Within SG4, K2NiF4-type dicalcium silicate (100) (3.6 Å thick) is found to have an electron affinity (EA) of 1.30 eV.

Within DFT-PBEsol, the (010) surface of Ba3Zn2P4 (barium zinc phosphide) (C2/m) (4.3 Å thick) is found to have an electron affinity (EA) of 2.01 eV.